Simulation summary

HgCd2O3 (Imm2) by HSE06+SOC => Seebeck coefficient S<sub>c</sub> of the undoped material at 300 K -404 uV/K, Seebeck coefficient S<sub>c</sub> of the undoped material at 600 K -193 uV/K, Seebeck coefficient S<sub>c</sub> of the undoped material at 900 K -135 uV/K
Ba2 Ga1 In1 S5 (Cmc2<sub>1</sub>, no. 36) by r²SCAN+SOC => thermoelectric power of the undoped crystal parallel to the a axis at 900 K -947 uV/K, Seebeck coefficient along b at zero doping and T = 900 K 778 uV/K, Seebeck coefficient S<sub>c</sub> of the undoped material at 900 K -554 uV/K
Ba4 Se3 Si2 Te5 (P1, no. 1) by HSE06+SOC => intrinsic Seebeck coefficient at 900 K -96 uV/K
Bi2 S4 Sn3 Te2 (R-3m, no. 166) by HSE06+SOC => Seebeck coefficient S<sub>c</sub> of the undoped material at 300 K 131 uV/K, Seebeck coefficient S<sub>c</sub> of the undoped material at 600 K 159 uV/K, Seebeck coefficient S<sub>c</sub> of the undoped material at 900 K 143 uV/K